Computed values

With CCSD(T)-corrected RPA+rSE//r2SCAN+rVV10, we obtain for SiCl4 on an amorphous SiO2 surface with an Si-CH3 density of 4.1 nm⁻² (non-dissociative adsorption, θ = 0.69 nm⁻²) (remark: not checked against measurements; one small patch, and a learned potential made the glass; at best metastable, as a reacted form is lower in r2SCAN+rVV10) an E_ad (negative values indicate attraction to the surface) of -0.39 eV. With r2SCAN+rVV10, we obtain for MeSH adsorbed on Si(100)-(2×1), with one H on each dimer atom (coverage 0.85 per nm², intact) (remark: not checked against measurements) an E_ad (negative values indicate attraction to the surface) of -0.26 eV. Calculations on atomic F adsorbed on bare monoclinic HfO2(-111) (coverage of 0.76 nm⁻²) with ωB97M-V//r2SCAN+rVV10 (remark: not checked against measurements) yield an E_ad (negative values indicate attraction to the surface) of -3.03 eV and an energy of adsorption from half an isolated F2 molecule of -2.21 eV. With HSE06-D3//r2SCAN+rVV10, we obtain for Al(iBu)3 adsorbed on hydroxylated α-Al2O3(0001), with 15.3 bridging OH per nm² (non-dissociative adsorption, θ = 0.73 nm⁻²) (remark: not checked against measurements) an E_ad (negative values indicate attraction to the surface) of -1.98 eV. Calculations on SiMe3Cl adsorbed on Mo(110), with half a layer of O in threefold hollows (2×1) (non-dissociative adsorption, θ = 0.89 nm⁻²) with rev-vdW-DF2 (remark: not checked against measurements; at best metastable, as a reacted form is lower in r2SCAN+rVV10) yield an E_ad (negative values indicate attraction to the surface) of -0.62 eV. Calculations on MoF6 adsorbed on Ru(0001), with a full layer of H in fcc hollows (coverage 0.99 per nm², intact) with rev-vdW-DF2 (remark: not checked against measurements) yield an E_ad (negative values indicate attraction to the surface) of -0.47 eV. With RPA@PBEsol//r2SCAN+rVV10, we obtain for AlCl3 adsorbed on bare Al(111) (coverage 0.91 per nm², intact) (remark: not checked against measurements; counts from the monomer, though the vapour can be largely dimers) an E_ad (negative values indicate attraction to the surface) of -0.92 eV. Calculations on I adatom on the Al-terminated (110) surface of Al3Ta with rev-vdW-DF2 (remark: this method missed its lab check) yield an adsorption energy, with more negative values meaning stronger binding of -2.90 eV and a formation energy ΔE_f with respect to gaseous HI and H2 of -1.77 eV.